Computed values

The reaction O-H* + AlMe3 → O-AlMe2* + CH4 (first ligand exchange) on OH-terminated α-Al₂O₃(0001) with a bridging-OH coverage of 15.3 per nm² (1.37 nm² cell) was studied in transition-state theory on HSE06-D3(BJ)//r2SCAN+rVV10 (remark: r2SCAN+rVV10 missed its lab check on barriers), where its base-10 logarithm of the rate constant (s⁻¹) at 100 °C, with the adsorbed state as the initial state equals 2.5, its base-10 logarithm of the rate constant (s⁻¹) at 200 °C, with the adsorbed state as the initial state equals 4.6, its base-10 logarithm of the rate constant (s⁻¹) at 300 °C, with the adsorbed state as the initial state equals 6.0 and its base-10 logarithm of the rate constant (s⁻¹) at 400 °C, with the adsorbed state as the initial state equals 7.0.